When F6 Ni1 Sn2 (space group C2/c, no. 15) is calculated with HSE06 hybrid DFT, the magnitude of the largest Ni magnetic moment within atomic spheres is 1.76 μB. When Hf1 In4 Pd5 (space group P4/mmm, no. 123) is calculated with r2SCAN meta-GGA, the CIELAB lightness L* is 78, the color coordinate a* is 3, the b* is 16 and the colour coordinate C* (CIELAB) is 17. When Mg2IrZn3 (space group R-3m) is calculated with r2SCAN meta-GGA, the absorptive part of the interband relative permittivity at 0.5 eV is 41, the absorptive part of the interband relative permittivity at 0.75 eV is 29, the absorptive part of the interband relative permittivity at 1 eV is 24, the absorptive part of the interband relative permittivity at 1.25 eV is 23, the absorptive part of the interband relative permittivity at 1.5 eV is 23 and the absorptive part of the interband relative permittivity at 2 eV is 19. When Ga9 Mg3 Rh2 (space group Immm, no. 71) is calculated with r2SCAN meta-GGA, the 4d orbital population per Rh atom (occupied states) is 8.5, the Rh 4d-band center vs. E_F (occupied states) is -2.80 eV, the 4s orbital population per Ga atom (occupied states) is 1.1, the Ga 4s-band center vs. E_F (occupied states) is -6.93 eV, the 4p orbital population per Ga atom (occupied states) is 2.4 and the Ga 4p-band center vs. E_F (occupied states) is -3.88 eV. When Bi2 Ge2 O7 (space group C2/m, no. 12) is calculated with r2SCAN meta-GGA (remark: elastically unstable), the density is 6.91 g/cm^3. When Na3Tl3PuI8 (space group R-3m) is calculated with r2SCAN+U, the absolute difference between majority- and minority-spin VBM energies is 2.66 eV and the width of the fully spin-polarized energy window above the CBM is 0.03 eV. When Ce1 Te2 Tl1 (space group R-3m, no. 166) is calculated with r2SCAN+rVV10, the average electron effective mass is 14.00 m_0. We ran r2SCAN+rVV10 on Br2 Cl1 Li2 Rb1 (space group Cmcm, no. 63) and found that its ΔE_f is -1.9 eV atom⁻¹. When Sr2Ni4InSn3 (space group P-4m2) is calculated with r2SCAN meta-GGA, the free-carrier plasma energy without interband screening is 4.30 eV, the smallest principal value of unscreened ħω_p is 3.46 eV, the energy of the lowest plasmon mode is 12.40 eV, the plasmonic quality factor −ε_1/ε_2 at 633 nm is 0.63, the solar energy absorption of an opaque layer is 38 % and the luminous transmittance T_lum for a 10 nm thin film is 41 %. We ran r2SCAN + SOC on K1 O12 P3 Sn4 (space group R3c, no. 161) and found that its valence-band spin splitting is 0.00 meV, its conduction-band split-off energy is 0.054 eV, its magnitude of the conduction-band spin splitting is 22 meV and its spin-splitting parameter α of the conduction band is 0.22 eV Å. When La3SbO3 (space group C2/m) is calculated with r2SCAN meta-GGA, the average electron effective mass is 1.20 m_0. When C2H3O3PPb (space group R-3) is calculated with r2SCAN+rVV10, the energy above the ground-state hull is 142 meV/atom, the cohesive energy per atom is 4.75 eV atom⁻¹, the density is 4.07 g/cm^3 and the SOC-corrected formation energy is -0.951 eV atom⁻¹. When MgPd2Ga5 (space group Immm) is calculated with r2SCAN meta-GGA, the CIELAB lightness L* is 85, the color coordinate a* is 3, the b* is 2 and the colour coordinate C* (CIELAB) is 4. When C7H4CuNS2 (space group I-4) is calculated with r2SCAN+rVV10, the average QTAIM atomic volume of N is 12.3 Å³, the average QTAIM atomic volume of H is 6.4 Å³, the average QTAIM atomic volume of Cu is 13.9 Å³, the average QTAIM atomic volume of C is 10.6 Å³ and the average QTAIM atomic volume of S is 26.7 Å³. We ran r2SCAN meta-GGA on Pd8In2S (space group Immm) and found that its 3p orbital population per S atom (occupied states) is 4.3 and its S 3p-band center vs. E_F (occupied states) is -5.88 eV. We ran r2SCAN+U+rVV10 on Br6 Mo1 Rb1 Tl1 (space group P-31c, no. 163) and found that its ΔE_f is -1.0 eV atom⁻¹.